Simulation summary

Task: estimate the HISS result for monoclinic HgCd₄S₃Te₂(010) surface (Cm, #8) (slab thickness = 6.5 Å).
Answer: computed direct gap Eg,dir 2.611 eV

Task: estimate the HSE06 hybrid DFT result for the (100) surface of Li2RaSiS4 (I-42m) (9.9 Å film).
Answer: computed direct gap Eg,dir 3.613 eV